DFT-HSE06 run on c-boron nitride, antisite B on the N sublattice, net magnetization 0 μB (q = +2), 1 μB (q = +1) (remark: the spin is unsure; such energies were too low in their lab check) finished: photon energy of vertical emission on electron capture at charge +2, if radiative = 4.50 eV, E_abs for hole photoemission to the valence band from q = +2 (vertical) = 1.29 eV
HSE06 ΔSCF on r2SCAN+rVV10 geometries run on SiO2 (amorphous, 4.1 surface OH per nm²), Cl atom (bonded to Ta; Cl-Ta 2.26 Å) of intact adsorbed TaCl5, areal coverage of 0.69 per square nanometer (remark: not checked against measurements; one small patch, and a learned potential made the glass; the surface is metastable, as it has a lower form) finished: Cl 2p3/2 CLS relative to gas-phase TaCl5 (Cl bonded to Ta, averaged over 5 atoms) = -0.89 eV
RPBE on r2SCAN geometries run on TaN (tantalum nitride) (P-62m, No. 189), N-site Ag (remark: not checked against measurements; may not be converged with the cell's size) finished: dissolution energy of Ag with bulk Ag and N2 as reference states = 9.48 eV
harmonic transition-state theory on rev-vdW-DF2 run on the reaction NiCp(NO)* → Ni(Cp)* + NO* on Al-terminated NiAl(100) (remark: this method missed its lab check on barriers; it probably has a faster way to split; no saddle, as the path falls straight to the products) finished: log₁₀(k_−1/s⁻¹), reverse step, per site with θ = 1 for each reacting adsorbate, T = 300 °C = -1.5, log10 of the reactive sticking coefficient at 300 °C = 0.0